- low-density a-InGaZnO₄ model with ρ = 5.53 g·cm⁻³, O atom (bonded to 2 In and 2 Zn at 1.92 to 2.23 Å), defect-free quenched configuration #3: r2SCAN (remark: such values missed their lab check; a learned potential made the glass) ¹⁷O quadrupolar coupling constant C_Q -1.33 MHz, electric-field-gradient (EFG) asymmetry η 0.57